Simulation summary

We ran r2SCAN+D3(BJ) on In$_{2}$Mg$_{2}$O$_{5}$ (space group R3m, No. 160) and found that its mean high-frequency relative permittivity is 3.661, its long-wavelength refractive index n$_{∞}$ averaged over polarisation directions is 1.913 and its extraordinary minus ordinary refractive index is -0.060.

We ran HSE06 on CoGeMn$_{2}$ (space group F$\bar{4}$3m, No. 216) (-3% biaxial strain in the (001) plane) (remark: doubtful: the run may have ended in a false, metastable or unconverged electronic or spin state; without LO-TO splitting) and found that its highest Γ-point phonon frequency is 279 1/cm.

When ordered In$_{0.8}$Ga$_{0.2}$P (space group I$\bar{4}$, No. 82) (-3% uniaxial strain along [100]) is calculated with MACE-MPA-0 (machine-learned potential) (remark: without LO-TO splitting), the highest Γ-point phonon frequency is 330 1/cm.

We ran PBEsol on Ag$_{3}$PdTa$_{2}$ (space group Pm, No. 6) and found that its theoretical density is 13.42 g cm⁻³, its mean nearest-neighbour distance is 2.785 Å, its a-axis lattice constant is 4.889 Å, its b is 4.659 Å, its c-axis lattice parameter is 4.937 Å and its conventional unit cell angle β is 119.4 degrees.